Computed values

r²SCAN run on triclinic Sb2Se in P1, No. 1 finished: r2SCAN gap without the coupling = 0.55 eV